DFT results

Formula & Space group & Theory & N(EF) [per eV per atom] \\
\hline
Ra₂MnZn₂As₂O₂ & I4/mmm, #139 & DFT-r2SCAN & 0.049 \\
YbCmO₄ & R3̄m, #166 & DFT-r2SCAN & 0.69 \\
Mg2ZnGa & P4/mmm & DFT-r2SCAN & 0.33 \\
VFe₆Ge & P4/mmm, #123 & DFT-r2SCAN & 0.78 \\
Ni₂AlSi₃ & C222₁, #20 & DFT-r2SCAN & 0.16 \\
La₃CoGa₃ & C2/m, #12 & DFT-r2SCAN & 0.58 \\
Na₄NiMn₃S₈ & R3̄m, #166 & DFT-r2SCAN & 0.26 \\
TiGa₂ & I4₁/amd, #141 & DFT-r2SCAN & 0.31 \\
Ba₂AuAl₃ & Fmmm, #69 & DFT-r2SCAN & 0.91 \\
Ti3Pd4Cu2 & C2/c & DFT-r2SCAN & 0.52 \\
Li₂Nd₂Si₃ & Cmcm, #63 & DFT-r2SCAN & 0.14 \\
Mg₄Rh₂SnGe & P6̄m2, #187 & DFT-r2SCAN & 0.29 \\
MnRhZn2 & I4/mmm & DFT-r2SCAN & 0.31 \\
Au₆InGe₂ & C2/m, #12 & DFT-r2SCAN & 0.29 \\
Ca₃Mg₃In₂ & P6̄2m, #189 & DFT-r2SCAN & 0.50 \\
Sc2TiZn & P4/mmm & DFT-r2SCAN & 0.58 \\